Simulation summary

Task: estimate the r²SCAN result for a substitutional Hf impurity at the Si site paired with a substitutional C impurity at the Si site (HfSi–CSi) in β-silicon nitride (space group P6$_{3}$/m, hexagonal) (charge -3, C1 symmetry, local vibrational mode: the 2nd highest of 2 found about its light atoms) (remark: the defect has a further local mode, which wasn't calculated; may lie within the host's longitudinal optical band).
Answer: ¹²C→¹³C isotope shift of the harmonic frequency for the defect's C atom -19.5 cm-1 and harmonic wavenumber shift Δν for ¹⁵N-for-¹⁴N substitution at one nitrogen atom 1.43 Å from the defect's carbon -13.2 cm-1